At the HSE06-D3(BJ)//r²SCAN+rVV10 level, the reaction O-H* + Sn(iPr)(NMe2)3 → O-Sn(iPr)(NMe2)2* + HNMe2 (first ligand exchange) on α-cristobalite SiO2(101) with a single-silanol surface concentration of 4.9 × 10¹⁴ cm⁻² (lateral cell size 1.63 nm²) (remark: not checked against measurements) shows an adsorption energy E_ads of the reactant (negative = exothermic) of -1.39 eV and a net energy change from isolated reactants to isolated products at the most favorable site examined of -1.68 eV.